DFT results

Crystal, Case, Method, Remark, Result
amorphous In-Ga-Zn oxide (In:Ga:Zn = 5:1:6), "O atom (bonded to 2 In and 2 Zn; 3.42 Å from the defect) at an O vacancy with one H 2.5 Å away (charge -1; as H on metal; the missing O was bonded to 2 In and 2 Zn; the metals nearest to the vacant site are In at 1.6 Å, In at 1.9 Å, In at 2.5 Å, Zn at 2.5 Å and Zn at 2.8 Å)", HSE06 on r2SCAN geometries, "such values missed their lab check; a learned potential made the glass; it may ionize in a larger cell; metals trap two of the electrons, and in HSE06 such forms are almost never as stable as charge +1; includes a lasting rearrangement of the glass", nuclear quadrupole coupling constant C_Q of ¹⁷O 3.96 MHz
"amorphous multicomponent oxide with In, Ga and Zn cations in a mole ratio of 2:1:3", "O atom (bonded to 1 In, 1 Ga and 2 Zn; to 1 Ga and 3 Zn without the defect; 3.75 Å from the defect) at an O vacancy (charge +2; the missing O was bonded to 2 In and 1 Zn; nearest metals Zn at 2.1 Å, In at 2.4 Å, In at 2.8 Å, Zn at 3.1 Å and Zn at 3.1 Å)", LAK on r2SCAN geometries, such values missed their lab check; a learned potential made the glass; includes a lasting rearrangement of the glass, nuclear quadrupole coupling constant C_Q of ¹⁷O -1.09 MHz
"amorphous multicomponent oxide with In, Ga and Zn cations in a mole ratio of 1:1:4", "O atom (bonded to 2 In and 2 Zn; 2.64 Å from the defect) at interstitial H (charge -1; as H on metal; nearest metals Zn at 1.7 Å, In at 2.0 Å, Zn at 2.8 Å, In at 3.3 Å and Zn at 3.4 Å)", HSE06 on r2SCAN geometries, such values missed their lab check; a learned potential made the glass; usually not the lowest form at this charge, nuclear quadrupole coupling constant C_Q of ¹⁷O -2.44 MHz
amorphous oxide of In and Zn in the atomic ratio 5:1, "O atom (bonded to 3 In at 2.05 to 2.22 Å), undefected host, quenched structure no. 3", HSE06 on r2SCAN geometries, such values missed their lab check; a learned potential made the glass, nuclear quadrupole coupling constant C_Q of ¹⁷O -3.57 MHz
amorphous oxide of In and Zn in the atomic ratio 1:3, "O atom (bonded to 4 Zn at 1.95 to 2.02 Å), undefected host, quenched structure no. 7", r2SCAN meta-GGA, such values missed their lab check; a learned potential made the glass, nuclear quadrupole coupling constant C_Q of ¹⁷O -1.57 MHz; asymmetry η_Q of the quadrupole coupling tensor 0.66
"amorphous multicomponent oxide with In, Ga and Zn cations in a mole ratio of 2:1:2", "O atom (bonded to 1 In, 1 Ga and 1 Zn; 3.01 Å from the defect) at interstitial H (charge -1; as a hydroxyl; nearest metals Ga at 2.3 Å, Ga at 2.5 Å, Ga at 2.6 Å, Zn at 2.6 Å and In at 2.6 Å)", r2SCAN meta-GGA, "such values missed their lab check; a learned potential made the glass; metals trap two of the electrons, and in HSE06 such forms are almost never as stable as charge +1; includes a lasting rearrangement of the glass", nuclear quadrupole coupling constant C_Q of ¹⁷O 4.02 MHz; asymmetry η_Q of the quadrupole coupling tensor 0.84
amorphous oxide of Ga and Zn in the atomic ratio 2:1, "O atom (bonded to 3 Ga and 1 Zn at 1.86 to 2.13 Å), undefected host, quenched structure no. 6", HSE06 on r2SCAN geometries, such values missed their lab check; a learned potential made the glass, nuclear quadrupole coupling constant C_Q of ¹⁷O 4.04 MHz
"amorphous multicomponent oxide with In, Ga and Zn cations in a mole ratio of 2:3:1", "O atom (bonded to 3 In at 2.05 to 2.11 Å), undefected host, quenched structure no. 7", HSE06 on r2SCAN geometries, such values missed their lab check; a learned potential made the glass, nuclear quadrupole coupling constant C_Q of ¹⁷O 4.39 MHz